Crystal	Symmetry	Method	Pressure derivative of the highest mode frequency [cm-1/GPa]	Gruneisen parameter of the highest phonon mode	min. Grüneisen γ (modes ≥ 50 cm-1)	K [GPa]
NaHSO4·H2O	Cc	DFT (r2SCAN)	-5.1	-0.04	-1.3	28